amorphous InGaZnO$_{4}$ with a low mass density of 5.53 g cm⁻³, In atom (neighbours O at 2.08, 2.13, 2.13, 2.22 and 2.39 Å; nearest metal Zn at 3.13 Å; 2.81 Å from the defect) at an O vacancy with one H 3.2 Å away (charge 0; as H on metal; the missing O was bonded to 3 In and 1 Ga; the metals nearest to the vacant site are In at 1.9 Å, Zn at 2.1 Å, In at 2.3 Å, Ga at 3.0 Å and Ga at 3.5 Å) by HSE06 on r²SCAN geometries (remark: a learned potential made the glass; this form is never the stable one in HSE06) → net s spin on the atom (in its PAW sphere) 0.011 electrons, net p spin on the atom (in its PAW sphere) 0.006 electrons, net d spin on the atom (in its PAW sphere) 0.001 electrons